Computed values

Crystal & System & Method & Remark & Result \\
\hline
β-Si3N4(0001) with 6.0 NH2 and 6.0 NH per nm² & Ta atom (in C8H24N4Ta; bonded to 4 N, and to N of the surface) of the adsorbed product of the step N-H* + Ta(NMe2)5 → N-Ta(NMe2)4* + HNMe2, coverage 0.67 per nm² & r2SCAN+rVV10 & the product may have lower forms & shortest Ta–N bond 2.00 Å; largest bonded Ta–N distance 2.10 Å; r(Ta_ads–N_surf) 1.99 Å; perpendicular height above the outermost heavy atom of the adsorbate-free substrate 2.1 Å \\
bare cubic TaN(100), distorted & surface Ta atom (bonded to 5 N, and to O of the adsorbate; level with the adsorbate-free surface's top heavy atom; one of 2 alike) beside reacted O2 (split into 2 × O (on Ta)), coverage 0.65 per nm² & r2SCAN+rVV10 & the thin slab distorts; the surface is metastable, as it has a lower form; other products may be lower & shortest Ta–N bond 2.21 Å; largest bonded Ta–N distance 2.71 Å; Ta–O bond length to the adsorbate 1.72 Å \\
Ir(111) (clean surface) & Ta atom (bonded to 5 N, and to 2 Ir of the surface) of intact adsorbed Ta(NMe2)5, coverage 0.98 per nm² & r2SCAN+rVV10 & partly dissociated, with a bond stretched by over 18% & shortest Ta–N bond 2.06 Å; largest bonded Ta–N distance 2.45 Å; min. Ta-Ir bond length (to surface) 2.71 Å; length of the longest bond from tantalum to surface iridium 2.86 Å; perpendicular height above the outermost heavy atom of the adsorbate-free substrate 2.5 Å \\
bare CoSi2(111), ending in a Si-Co-Si trilayer & Ta atom (bonded to 5 N) of intact adsorbed Ta(NMe2)5, coverage 0.91 per nm² & r2SCAN+rVV10 & at best metastable, as a reacted form is lower & shortest Ta–N bond 1.98 Å; largest bonded Ta–N distance 2.37 Å; perpendicular height above the outermost heavy atom of the adsorbate-free substrate 3.7 Å \\